Computed values

Formula	System	Method	Remark	Log10 of the rate constant of crossing the barrier in s⁻¹ (from the adsorbed state, 25 °C)	Log10 of the rate constant of crossing the barrier in s⁻¹ (from the adsorbed state, 250 °C)	Log10 of the rate constant of crossing the barrier in s⁻¹ (from the adsorbed state, 600 °C)
a-SiO2 (4.1 Si-CH3/nm²)	etch step (*O)2Si(CH3)2 + HF(g) + H2O(g) → (*O)2SiF(CH3) + CH4(g) + H2O(g) (HF replacing CH3, with H2O as the proton's relay), at the Si that starts bonded to O at 1.64, O at 1.65, C at 1.84 and C at 1.85 Å, whose 1.85 Å bond breaks, 1.45 nm² cell	transition-state theory on HSE06-D3(BJ)//r2SCAN+rVV10 with a CCSD(T) cluster correction	r2SCAN+rVV10 missed its lab check on barriers; may include the release of crowding strain; one patch of a glass that a learned potential made; one site of one small amorphous model	-30.2	-12.9	-3.7